Compound & Symmetry & Method & Result \\
\hline
V2Co3Ir3 & Pmmm & r²SCAN & electrons per atom (filled shells, V 3d) 3.9; band centre from the Fermi level (filled shells, V 3d) -2.69 eV; electrons per atom (filled shells, Co 3d) 7.8; band centre from the Fermi level (filled shells, Co 3d) -2.36 eV; electrons per atom (filled shells, Ir 5d) 7.9; band centre from the Fermi level (filled shells, Ir 5d) -3.87 eV \\
CdKCs₃Cl₆ & R3̄c, #167 & r2SCAN+rVV10 & electrons per atom (filled shells, Cs 5p) 6.0; band centre from the valence band top (filled shells, Cs 5p) -5.79 eV; electrons per atom (filled shells, K 3p) 6.0; band centre from the valence band top (filled shells, K 3p) -11.09 eV; electrons per atom (filled shells, Cd 4d) 10; band centre from the valence band top (filled shells, Cd 4d) -6.15 eV \\
SrRuZn2Ga & P4/mmm & r²SCAN & electrons per atom (filled shells, Ru 4d) 8.0; band centre from the Fermi level (filled shells, Ru 4d) -2.07 eV; electrons per atom (filled shells, Zn 3d) 10; band centre from the Fermi level (filled shells, Zn 3d) -6.89 eV; electrons per atom (filled shells, Ga 4s) 1.5; band centre from the Fermi level (filled shells, Ga 4s) -6.06 eV \\
Sn₃Rh₂NiScLa₂ & Amm2, #38 & r²SCAN & electrons per atom (filled shells, Sn 5p) 2.8; band centre from the Fermi level (filled shells, Sn 5p) -2.77 eV \\